monoclinic hafnium(IV) oxide, Pb incorporated on the Hf sublattice, lowest formation energy configuration for each q | DD-r2SCAN (remark: not checked against measurements) | relaxation volume (charge 0) 3.8 Å³ | slope of the formation energy with tensile biaxial strain in the (001) plane (charge 0) -58 meV/% | slope of the formation energy with tensile strain under uniaxial stress along [100] (charge 0) -19 meV/%